First-principles data

DFT-r2SCAN run on rhombohedral La2Pt15Au2 (R-3m, rhombohedral) finished: first-neighbor distance r(Pt–Pt) = 2.66 Å, first-neighbor distance r(Au–Au) = 2.75 Å, nearest-neighbour La–Au distance = 3.19 Å
DFT-r2SCAN run on cubic ordered Zr0.5Ti0.5Cr2 (F-43m, cubic) finished: first-neighbor distance r(Cr–Cr) = 2.51 Å, nearest-neighbour Ti–Cr distance = 2.95 Å, nearest-neighbour Zr–Cr distance = 2.95 Å
r2SCAN+rVV10 run on monoclinic LiPbAcS3 (P21/m, monoclinic) finished: nearest-neighbour Li–S distance = 2.41 Å, nearest-neighbour Pb–S distance = 2.84 Å, nearest-neighbour Ac–S distance = 3.02 Å
r2SCAN+rVV10 run on orthorhombic Cs2AgHgBr5 (Cmc21, orthorhombic) finished: nearest-neighbour Ag–Br distance = 2.59 Å, nearest-neighbour Hg–Br distance = 2.64 Å, nearest-neighbour Cs–Br distance = 3.50 Å
DFT-r2SCAN run on orthorhombic Au8In2Al3 (Cmmm, orthorhombic) finished: nearest-neighbour Au–Al distance = 2.58 Å, nearest-neighbour Au–In distance = 2.83 Å
DFT-r2SCAN run on tetragonal HfNb2 (I4/mmm, tetragonal) finished: first-neighbor distance r(Nb–Nb) = 2.77 Å, nearest-neighbour Hf–Nb distance = 3.02 Å
DFT-r2SCAN run on tetragonal Sr4CaAu2O8 (I4/mmm, tetragonal) finished: nearest-neighbour Au–O distance = 2.03 Å, nearest-neighbour Sr–O distance = 2.53 Å, nearest-neighbour Ca–O distance = 2.58 Å
DFT-r2SCAN run on rhombohedral Sr2Au9Bi (R-3m, rhombohedral) finished: first-neighbor distance r(Au–Au) = 2.81 Å, nearest-neighbour Sr–Au distance = 3.19 Å, nearest-neighbour Au–Bi distance = 3.31 Å